DFT results

At the r2SCAN meta-GGA level, tetragonal In2CuAsS2 in I-4m2 shows a calculated band gap of 0.0 eV.
According to r2SCAN meta-GGA, tetragonal TlICl4 in I4/mcm has an average volume per atom of 33 Å^3/atom.